When IrCu (space group I4₁/amd, tetragonal) (at the lattice parameters of IrRh) is calculated with DFT-r2SCAN, the average nearest-neighbor distance is 2.701 Å and the average of the 12 shortest interatomic distances from the Cu site is 2.701 Å.

When ScPtAl (space group P-62m) (on the lattice of ScPtGa) is calculated with DFT-r2SCAN, the average nearest-neighbor distance is 2.667 Å and the average of the 10 shortest interatomic distances from the Al site is 2.877 Å.